Formula & Space group & Case & Theory & Average Pd 3d5/2 binding energy in the initial-state approximation [eV] & Span of 3d5/2 core-level energies over all palladium sites without final-state effects [eV] \\
\hline
PdCuBe & P4/mmm, no. 123 & element: Pd & r2SCAN, initial state alone & 336.22 & 1.36 \\